First-principles data

At the r2SCAN meta-GGA level, the (001) surface of Fe2Co3Pt4 [C2/m] (7.5 Å film) shows a magnetic moment of 1.6 μB per atom.
At the DFT (PBEsol) level, the (010) surface of RuCrP2 [Pmc21] (12.2 Å film) shows a surface energy of 2.6 J/m².
At the optPBE-vdW level, tetragonal MnPd5S [#123] shows a density of states within about 0.4 eV of the Fermi level of 0.463 states/eV per atom, a spin polarisation near the Fermi level of 13.13 % and a largest spin moment on one atom of 4.059 μB.
At the HSE06 hybrid DFT level, the (100) surface of tetragonal La2Sc2Sb2P [#139] (film 12.0 angstroms in thickness) shows a calculated band gap of 0.0 eV.
According to rVV10, trigonal Li2TeCl6 [#162] has an elastic constant C13 of 7.83 GPa, an elastic constant C33 of 25.27 GPa, an elastic constant C44 of 5.37 GPa and a Poisson's ratio (Hill average) of 0.276.
According to rVV10, a two-dimensional crystal of monoclinic MoReS3Te [#6] (1L nanosheet) has a density of states within about 0.2 eV of the Fermi level of 0.654 states/eV per atom.
According to PBEsol+DMFT, substitutional aluminum (AlFe) in epsilon-Fe (1 of 36 replaced) has a largest lasting moment of a d shell in the paramagnet of 0.447 μB and a largest instantaneous moment of a d shell of 1.871 μB.
According to HSE06 hybrid DFT, Cr substituting for Ti in TiRh3 [Pm-3m] (1 in 8) (remark: doubtful: it includes the strain energy of another functional's geometry) has a substitution energy of 3.7 eV.